Computed values

Calculations on Hf/N-terminated HfN(100) with adsorbed cyclo-CH2CH2CH2CH2CH with rev-vdW-DF2 (remark: the program warned about an electronic state) yield a shortest bond from adsorbate C to surface Hf of 2.33 Å and a longest C-C bond length within the adsorbate of 1.55 Å.